Formula; Case; Method; Remark; Contribution of the gas-phase electronic energy to Δ‡G at T = 25 °C [kJ/mol]; Solvation part of ΔG_act (continuum model, T = 25 °C) [kJ/mol]; ΔZPE‡ at 25 °C [kJ/mol]; Thermal enthalpy contribution to the Gibbs free energy of activation at 25 °C [kJ/mol]; Activation entropy term −TΔS‡ at 25 °C [kJ/mol]
the aqueous cleavage of the Si-N bond of Si(NHSiH3)2(NH2)-NHSiH3 (a cluster model of silicon nitride) by H2PO4⁻; 3 further explicit waters, etchant at 1 mol/L, associative path; ωB97M-V/SMD//B3LYP-D4; "this method missed its lab check; ωB97M-V's Si-N barriers are far below those from measured etch rates"; -65.2; 24.6; 18.4; -3.1; 62.3
the aqueous cleavage of the Si-Si bond of SiH3-SiH3 (a cluster model of silicon) by HF; 4 further explicit waters, etchant at 1 mol/L, associative path; ωB97M-V/SMD//B3LYP-D4; "this method missed its lab check; a structure keeps a stray imaginary mode"; 98.3; -37.6; -4.3; 4.3; 37.2
the aqueous oxidation of the Cd-Te bond of Cd(OH)(H2O)2-TeH (a cluster model of CdTe) by H2O2; 3 further explicit waters, etchant at 1 mol/L, multistep oxidation; ωB97M-V/SMD//B3LYP-D4; "this method missed its lab check; B3LYP-D4 and ωB97M-V disagree, so the saddle may be misplaced; probably too high, as this functional overestimates saddles with a long O-O bond; the metal has fewer neighbors than in many solids, so may react far more easily than its film; the metal may hold too few waters; ωB97M-V's barriers on metals are below measured ones"; 69.7; 28.3; -4.5; -3.2; 10.6
the aqueous cleavage of the Si-O bond of Si(C6H5)(OH)2-OSiH3 (a cluster model of a low-k film or a silane's monolayer) by HF with H3O⁺; 3 further explicit waters, etchant at 1 mol/L, its parts already together, associative path; ωB97M-V/SMD//B3LYP-D4; this method missed its lab check; -67.8; 54.5; 11.3; -0.8; 56.2
the aqueous cleavage of the Si-O bond of Si(OSiH3)(OH)2-OSiH3 (a cluster model of SiO2) by acid hydrolysis with H3O⁺; no further explicit waters, etchant at 1 mol/L, associative path; ωB97M-V/SMD//B3LYP-D4; "this method missed its lab check; with so few waters the barrier may be far off"; -153.4; 188.8; 1.5; -0.1; 37.7
water attack that cleaves the Zr–N bond of the oxidized zirconium nitride surface model Zr(OH)3-NHZr(OH)3 in an aqueous medium; 3 further explicit waters, in pure water, hydrolysis; ωB97M-V/SMD//B3LYP-D4; "this method missed its lab check; rough, as its top isn't a saddle; the metal has fewer neighbors than in many solids, so may react far more easily than its film; the metal may hold too few waters; ωB97M-V's barriers on metals are below measured ones; forms with a further bridge, which can be much lower, were left out"; 77.1; -26.4; 0.9; -3.3; 5.9
aqueous cleavage of the Si-C bond of SiH-CH2 at a corner of the cage Si4(CH2)6, whose other corners bear H (a cluster model of SiC) by water; 3 further explicit waters, in pure water, associative path; ωB97M-V/SMD//B3LYP-D4; this method missed its lab check; 252.9; -72.4; -3.8; 2.2; 39.4
aqueous H2O attack, assisted by H3PO4, on the Si-O bond of the Si(CH2CH2CF3)(CH3)2-OSiH3 cluster (silylated oxide or low-k film model); 3 further explicit waters, etchant at 1 mol/L, direct path with no adduct; ωB97M-V/SMD//B3LYP-D4; this method missed its lab check; 42.2; -12.3; 10.3; -1.7; 63.6
Si–C bond-breaking reaction of SiF3-CH2Si(OH)3 (a cluster modeling SiC or SiCO) with HF2⁻ in water; 3 further explicit waters, etchant at 1 mol/L, associative path; ωB97M-V/SMD//B3LYP-D4; this method missed its lab check; 198.8; -95.7; -4.6; -3.3; 9.1
aqueous oxidation of the Si-C bond in SiF3-CH2SiH3, a cluster model of SiC or SiCO, by H2O2; 3 further explicit waters, etchant at 1 mol/L, multistep oxidation; ωB97M-V/SMD//B3LYP-D4; "this method missed its lab check; probably too high, as this functional overestimates saddles with a long O-O bond"; 66.9; 9.5; 2.2; -1.9; 55.7
reaction of HCl with the hafnium silicate model compound HfF3-OSi(OH)3 to break the Hf–O bond under aqueous conditions; 3 further explicit waters, etchant at 1 mol/L, its parts already together, a path on which the metal first binds the new group; ωB97M-V/SMD//B3LYP-D4; "this method missed its lab check; the metal has fewer neighbors than in many solids, so may react far more easily than its film; the metal may hold too few waters; ωB97M-V's barriers on metals are below measured ones; forms with a further bridge, which can be much lower, were left out"; 81.3; -49.2; 2.3; -3.2; 7.8
the aqueous cleavage of the Si-O bond of Si(OSiH3)2F-OSiH3 (a cluster model of SiO2) by acid hydrolysis with H3O⁺; 3 further explicit waters, etchant at 1 mol/L, associative path; ωB97M-V/SMD//B3LYP-D4; "this method missed its lab check; probably too high, as the hydronium must stay beside the bond"; 44.8; -21.6; 2.4; -7.0; 72.8
the aqueous cleavage of the Si-H bond of SiH(SiH3)2-H (a cluster model of silicon) by HF; 6 further explicit waters, etchant at 1 mol/L, associative path; ωB97M-V/SMD//B3LYP-D4; this method missed its lab check; 29.0; 2.7; 1.3; 1.1; 49.7
aqueous cleavage of the Si-C bond of Si(OH)2F-CH2SiH3 (a cluster model of SiC or SiCO) by OH⁻ with N(CH3)4⁺; 3 further explicit waters, etchant at 1 mol/L, its parts already together, associative path; ωB97M-V/SMD//B3LYP-D4; this method missed its lab check; 92.1; 22.5; -5.3; -3.0; 8.2
H2O2/NH3 oxidation of the Ge-H bond in the germanium cluster model Ge(GeH3)3-H, in water; 3 further explicit waters, etchant at 1 mol/L, its parts already together, one-step oxidation; ωB97M-V/SMD//B3LYP-D4; "this method missed its lab check; probably too high, as this functional overestimates saddles with a long O-O bond; ωB97M-V's barriers for Ge and SiGe are far above those from measured etch rates"; 126.0; -35.7; -1.1; 0.8; 56.6
the aqueous cleavage of the Si-C bond of Si(OH)3-CF3 (a cluster model of a low-k film, as made or after a plasma) by HF; 3 further explicit waters, etchant at 1 mol/L, associative path; ωB97M-V/SMD//B3LYP-D4; this method missed its lab check; 92.2; -5.0; -8.7; -0.9; 1.2
cleavage of the In–O bond of In(OH)2(H2O)–OSi(OH)3, a molecular model of indium silicate, by H2O2 in aqueous solution with retention of the O–O linkage; 3 further explicit waters, etchant at 1 mol/L, a path on which the metal first binds the new group; ωB97M-V/SMD//B3LYP-D4; "this method missed its lab check; a structure keeps a stray imaginary mode; the metal has fewer neighbors than in many solids, so may react far more easily than its film; the metal may hold too few waters; ωB97M-V's barriers on metals are below measured ones; forms with a further bridge, which can be much lower, were left out"; 45.9; -4.1; -1.6; -3.0; 5.6
the aqueous oxidation of the Si-Si bond of SiH(OSiH3)2-SiH3 (a cluster model of silicon's native oxide) by H2SO5; 3 further explicit waters, etchant at 1 mol/L, its parts already together, one-step oxidation; ωB97M-V/SMD//B3LYP-D4; this method missed its lab check; 18.4; 25.2; -4.8; -0.5; 58.3
cleavage of the Ge–O bond of GeF3–OSi(OH)3, a molecular model of germanium silicate, by H2O2 in aqueous solution with retention of the O–O linkage; 3 further explicit waters, etchant at 1 mol/L, associative path; ωB97M-V/SMD//B3LYP-D4; "this method missed its lab check; counts from a minimum that may not be reached"; 75.0; -19.8; -8.3; -0.6; 0.5
aqueous-phase scission of the silicon–nitrogen bond in SiF3-NHBH2 (a molecular model for SiBN) by the OH⁻ ion; 3 further explicit waters, etchant at 1 mol/L, associative path; ωB97M-V/SMD//B3LYP-D4; "this method missed its lab check; ωB97M-V's Si-N barriers are far below those from measured etch rates"; 98.1; 8.6; -11.9; -3.4; 7.5
aqueous-phase scission of the yttrium–oxygen bond in YCl2(H2O)-OY(OH)2(H2O) (a molecular model for Y2O3) by the OH⁻ ion; 3 further explicit waters, etchant at 1 mol/L, hydrolysis; ωB97M-V/SMD//B3LYP-D4; "this method missed its lab check; the metal has fewer neighbors than in many solids, so may react far more easily than its film; the metal may hold too few waters; ωB97M-V's barriers on metals are below measured ones; forms with a further bridge, which can be much lower, were left out"; 55.7; -6.1; -0.3; -0.1; -1.0
aqueous cleavage of the Si-Si bond of SiH(OSiH3)2-SiH3 (a cluster model of silicon's native oxide) by water (helped by H3PO4); 3 further explicit waters, etchant at 1 mol/L, associative path; ωB97M-V/SMD//B3LYP-D4; this method missed its lab check; 89.5; -46.0; 3.6; -1.6; 61.3
GeF3-NH2 + H2O2 reaction (aq, Ge–N cleavage, O–O retained, cluster model of oxidized Ge nitride surface); 3 further explicit waters, etchant at 1 mol/L, associative path; ωB97M-V/SMD//B3LYP-D4; this method missed its lab check; -9.1; 98.0; -6.4; -3.7; 6.5
Si etch reaction in which OH⁻(aq) accompanied by N(CH3)4⁺(aq) cleaves the Si-Si bond of the model cluster Si(SiH3)2F-SiH3; 3 further explicit waters, etchant at 1 mol/L, its parts already together, associative path; ωB97M-V/SMD//B3LYP-D4; this method missed its lab check; -46.4; 85.1; -10.7; 1.6; -3.9
HF-mediated In–O bond scission in the In2O3 model cluster In(OH)2(H2O)-OIn(OH)2(H2O) in water; 3 further explicit waters, etchant at 1 mol/L, a path on which the metal first binds the new group; ωB97M-V/SMD//B3LYP-D4; "this method missed its lab check; the metal has fewer neighbors than in many solids, so may react far more easily than its film; the metal may hold too few waters; ωB97M-V's barriers on metals are below measured ones; forms with a further bridge, which can be much lower, were left out"; 47.5; -13.1; 0.7; -4.1; 7.4
the aqueous cleavage of the Si-C bond of Si(OH)3-C2H5 (a cluster model of a low-k film, as made or after a plasma) by acid hydrolysis with H3O⁺; 3 further explicit waters, etchant at 1 mol/L, dissociative path; ωB97M-V/SMD//B3LYP-D4; "this method missed its lab check; probably too high, as the hydronium must stay beside the bond"; 59.4; 52.4; 2.2; -4.4; 61.5
the aqueous oxidation of the Si-Si bond of SiH(OH)2-SiH3 (a cluster model of silicon) by H2SO5; 3 further explicit waters, etchant at 1 mol/L, its parts already together, one-step oxidation; ωB97M-V/SMD//B3LYP-D4; this method missed its lab check; -23.3; 53.0; -2.6; -1.8; 55.5
Si–N bond-breaking step in the wet etching of SiCN (modeled by the Si(CH3)3-NHSiH3 cluster) by aqueous HF with HCl; 3 further explicit waters, etchant at 1 mol/L, its parts already together, direct path with no adduct; ωB97M-V/SMD//B3LYP-D4; "this method missed its lab check; ωB97M-V's Si-N barriers are far below those from measured etch rates"; 78.0; -47.3; 1.4; -2.4; 4.7
aqueous cleavage of the Si-Si bond of SiH(OH)-SiH2 in the ring SiH(OH)(SiH2)5 (a cluster model of amorphous silicon) by water; 3 further explicit waters, in pure water, direct path with no adduct; ωB97M-V/SMD//B3LYP-D4; this method missed its lab check; 105.3; -68.9; 4.8; -2.4; 49.8
the aqueous cleavage of the Si-N bond of Si(NH2)F2-NHSiH3 (a cluster model of silicon nitride) by F⁻ with NH4⁺; 3 further explicit waters, etchant at 1 mol/L, its parts already together, associative path; ωB97M-V/SMD//B3LYP-D4; "this method missed its lab check; probably overstates the barrier, as another protonated group would leave first; ωB97M-V's Si-N barriers are far below those from measured etch rates"; 36.8; -3.8; -5.3; -0.1; 0.7
water attack that cleaves the Zr–N bond of the oxidized zirconium nitride surface model ZrF3-NHZr(OH)3 in an aqueous medium; 3 further explicit waters, in pure water, hydrolysis; ωB97M-V/SMD//B3LYP-D4; "this method missed its lab check; the metal has fewer neighbors than in many solids, so may react far more easily than its film; the metal may hold too few waters; ωB97M-V's barriers on metals are below measured ones; forms with a further bridge, which can be much lower, were left out"; 60.8; 5.0; -6.7; 0.5; -1.4
OH⁻-induced Ge–Ge cleavage of Ge(GeH3)(OH)2-GeH3 in water (cluster model for Ge); no further explicit waters, etchant at 1 mol/L, associative path; ωB97M-V/SMD//B3LYP-D4; "this method missed its lab check; with so few waters the barrier may be far off; ωB97M-V's barriers for Ge and SiGe are far above those from measured etch rates"; 34.1; 28.4; -14.9; -2.0; 4.0